## reaction Ru(dmbd)(CO)3* → Ru(dmbd)(CO)2* + CO* on Ru(10-15), dmbd: 2,3-dimethylbutadiene
rev-vdW-DF2 results
remark: it probably has a faster way to split
Ru-C distance in the transition state (breaking bond): 2.47 Å
magnitude of the transition state's imaginary frequency (rigid slab): 170 cm-1
net Bader charge on the adsorbate in the transition state: -1.35 e
zero-point correction to the forward barrier: -0.08 eV

## NiAl (Pm-3m), B trapped at a vacancy of Al, B next to 8 Ni and 6 Al, including the vacancy's formation, B taken from B2H6 with release of H2, removed Al referred to the pure element
r2SCAN+rVV10 on rescaled r2SCAN geometries results
remark: not checked against measurements
solution energy (without zero-point energy): 2.34 eV
solution energy (with zero-point energy from r2SCAN): 1.95 eV